DFT results

| Formula | Symmetry | System | Method | Remark | Result |
|---|---|---|---|---|---|
| triclinic ordered AgAlS0.5Te1.5 | P1, No. 1 | P1 chemical order, 42% hetero-pairs | AM05 | - | directional harmonic mean hole mass ⟨1/mh*⟩⁻¹ 0.336 m0 |
| cubic LuBi (lutetium bismuthide) | Pm-3m, No. 221 | - | hybrid DFT (HSE06) | doubtful: it includes the strain energy of another functional's geometry | formation energy -0.58 eV per atom |